Computed values

* Ca4Bi2O in I4/mmm, (100) surface, 9.4 Å film: r2SCAN electron affinity 2.70 eV
* 1T-hafnium disulfide, 2D sheet, 4 layers: PBE+D3(BJ) electron affinity 5.24 eV
* rhombohedral SbI3 in R-3, sheet, 2 layers: HSE06@PBE electron affinity 3.69 eV
* Hf3SnSe2S6, neutral Se-on-S antisite (next to 2 Hf and 1 Sn) in a sheet, 36-atom cell: RPBE electron affinity 6.18 eV